crystal & symmetry & system & theory & remark & result & observed \\
\hline
Ir$_2$Zr$_2$La & I4/mmm, tetragonal & - & DFT-PBEsol & - & ρ$_{0λ}$ within the basal plane 13.94 10⁻¹⁶ Ω m²; c-axis resistivity–mean free path product 19.90 10⁻¹⁶ Ω m²; ν$_{VRH}$ 0.388; longitudinal acoustic velocity (polycrystalline average) 4.133 km/s; transverse acoustic velocity v$_T$ in polycrystalline form 1.768 km/s; θ$_D$ from elastic constants 211.6 K & - \\
ZnTi$_2$N & P6$_3$/mmc, hexagonal & (0001)-plane biaxial strain: +2% & AM05 & - & mean atomic volume 13.2 A^3/atom & - \\
AgScS2 & P3m1 & on the lattice of AgAlS2 & DFT (LDA) & - & calculated min. direct gap 0.920 eV & - \\
Bi$_3$GaAl$_2$Rb$_3$H$_3$ & R3, rhombohedral & +2% uniaxial strain parallel to [1$\bar{1}$00] & DFT (LDA) & doubtful: the gap is so narrow that the bands may be crossed or inverted & calculated min. direct gap 0.121 eV & - \\
Sn$_4$PbS$_5$ & C2/m, monoclinic & - & DFT-r2SCAN & - & average of the 6 shortest interatomic distances from the S site 2.922 Å & - \\
ordered MgS$_{0.8}$Te$_{0.2}$ & I$\bar{4}$m2, tetragonal & - & DFT (LDA) & - & mean atomic volume 24.3 A^3/atom & - \\
gallium(III) sulfide & Imm2, orthorhombic & - & PBEsol on HSE06 bands + spin-orbit coupling & - & direction-averaged μ$_e$ at 300 K 225.8 cm2/V·s; μ$_h$ (300 K, directional average) 12.95 cm2/V·s & Ga2S3 (β, hexagonal, P63mc): electron mobility 28 cm²/(V s) \\
RuZr$_2$Ta$_2$ & I4/mmm, tetragonal & in the unit cell of Ta$_2$Nb$_2$Ru & DFT-PBEsol & - & average nearest-neighbor distance ⟨d$_{NN}$⟩ 2.755 Å; average of the 8 shortest interatomic distances from the Zr site 2.848 Å & - \\
zirconium disulfide & R$\bar{3}$m, rhombohedral & - & HISS+SOC & - & calculated band-gap energy 1.93 eV & ZrS2 (P-3m1): band gap 1.7 eV \\
InTi$_2$YC & P4/mmm, tetragonal & - & DFT-PBEsol & - & lowest zone-center optical phonon frequency (negative if imaginary) 84.19 cm^-1 & - \\
MgHg6Se5Te2 & R3m & -1.6% biaxial strain in the (0001) plane & DFT-r2SCAN & without LO-TO splitting & highest Γ-point phonon frequency 311 cm^-1 & - \\
Ti$_2$YN$_3$ & P$\bar{3}$m1, trigonal & in the unit cell of YHf$_2$N$_3$ & HISS & - & calculated band-gap energy 0.00 eV & - \\
AgRu$_3$Ti$_4$ & Pmmm, orthorhombic & in the unit cell of Ti$_4$Ru$_3$Cu & r²SCAN+D3(BJ)-ATM+SOC & - & calculated band-gap energy 0.00 eV & - \\
LiYPtSi & F-43m & - & B3LYP & - & calculated band-gap energy 1.84 eV & - \\
Cu$_3$W & Pm$\bar{3}$m, cubic & - & DFT-PBEsol & - & density of states within about 0.2 eV of the Fermi energy 1.655 states/eV per atom; average electron speed at the Fermi level 1.935 10⁵ m/s; degree of spin polarisation around E$_F$ -19.73 %; maximum spin magnetic moment on a single atom 0.436 μ_B; intraband plasma frequency ω$_p$ (isotropic average) 4.345 eV & - \\
BaPt2P4 & Immm & - & DFT-PBEsol & - & density of states within about 0.2 eV of the Fermi energy 0.226 states/eV per atom; Voigt–Reuss–Hill shear modulus 43.48 GPa; VRH Young's modulus 116.0 GPa; ν$_{VRH}$ 0.334; longitudinal acoustic velocity (polycrystalline average) 4.696 km/s; transverse acoustic velocity v$_T$ in polycrystalline form 2.343 km/s & - \\